Computed values

Crystal & Method & Remark & Result \\
\hline
MgGeP2(001) (I-42d)/CuBr(100) (F-43m) stack & r2SCAN+rVV10 with dielectric-dependent hybrid r2SCAN band edges & not checked against measurements & valence band step from CuBr to MgGeP2 -0.35 eV; conduction band step from CuBr to MgGeP2 -0.76 eV \\
amorphous Al0.5Ga0.5O1.09N0.27 on 4H-SiC & dielectric-dependent PBE0 & a learned potential made the glass & calculated band-gap energy of the gate insulator 4.857 eV \\
NiZn on ZnO(000-1) & r2SCAN & - & interface energy 1.40 J m-2 \\
Te(10-10) (P3_121)/SrS2(112) (I4/mcm) stack & r2SCAN+rVV10 with HSE06 band edges & - & valence band step from SrS2 to Te 0.17 eV; conduction band step from SrS2 to Te -1.80 eV \\